Ge4S2TeSe (Pm) | r2SCAN+rVV10 (remark: doubtful: the cell and its end members may not have kept one structure) | energy of mixing from Ge2SSe and Ge2STe in the P21/m structure: 3.632 meV/atom